DFT results

With RPBE on r²SCAN geometries, we obtain for Ca migration by the vacancy mechanism in Ti2AlC (P63/mmc) (on Al's site, paired with a vacancy of Al) (remark: not checked against measurements; a structure wasn't relaxed in its final electronic state; activation energies built on it missed their lab check) a migration energy in the (001) plane of 0.77 eV and a maximum saddle-point energy of the dopant-moving jumps, with the lowest dopant–vacancy pair as zero of 0.42 eV.
With r²SCAN+rVV10, we obtain for the reaction Hf-O + NH3 → Hf-NH2 + H-O of one molecule with one Hf-O bond in amorphous HfAl2O5 network (at one 1.95 Å bond picked for a low transition state, with the attacked Hf bonded to 6 O, and the leaving O to 1 Al and 1 Hf at an angle of 161° to the bond) (remark: a learned potential made the glass; other bonds change too; the attacked bond doesn't fully break; includes a lasting rearrangement of the glass) a ZPE correction to the TS energy (relative to the gas-phase molecule and the empty glass) of 0.04 eV and a ZPE-corrected minus uncorrected reaction energy (both measured from the free gas and the empty glass) of 0.14 eV.